First-principles data

formula	space group	method	result
Cs1 F8 Re1	#129	r2SCAN	nearest neighbours (Re–F) 1.89 Å; nearest neighbours (Cs–F) 3.16 Å
Co5 P2 Sc1	#71	r2SCAN	magnetic moment 0.00 μB/atom